Simulation summary

HSE06 (relaxed in HSE06) predicts that F_O in a-InGaZnO4 (O site with Ga–O = 1.89 Å, Zn–O = 2.07, 2.15 Å and In–O = 2.13 Å before defect formation) (remark: a learned potential made the glass; not checked against measurements; one site in one model) has a Fermi level, counted upwards from the conduction band minimum, at which the ion takes two electrons and parts into a neutral O vacancy and a distant ion (charge +1) of 0.65 eV.
HSE predicts that Cl occupying the oxygen site in amorphous 4:1:1 In-Ga-Zn oxide (O site originally coordinated by four In atoms at 2.12, 2.15, 2.17 and 2.20 Å) (remark: a learned potential made the glass; not checked against measurements; one site in one model; includes a lasting rearrangement of the glass) has a Fermi level, counted upwards from the conduction band minimum, at which the ion takes two electrons and parts into a neutral O vacancy and a distant ion (charge +1) of 0.98 eV.
HSE06 (relaxed in HSE06) predicts that a substitutional chlorine impurity (Cl_O) in an amorphous oxide of In and Zn in the atomic ratio 5:1 (threefold O site in the pristine host, with Zn at 1.90 Å and In at 2.09 and 2.22 Å) (remark: a learned potential made the glass; not checked against measurements; one site in one model) has a Fermi level, counted upwards from the conduction band minimum, at which the ion takes two electrons and parts into a neutral O vacancy and a distant ion (charge +1) of 1.91 eV.
HSE gives F occupying the oxygen site in amorphous 2:3:1 In-Ga-Zn oxide (on a fourfold-coordinated O site with Ga (1.95, 2.12 Å) and In (2.13, 2.30 Å) neighbors in the defect-free host) (remark: a learned potential made the glass; not checked against measurements; one site in one model) a Fermi level, counted upwards from the conduction band minimum, at which the ion takes two electrons and parts into a neutral O vacancy and a distant ion (charge +1) of 0.73 eV.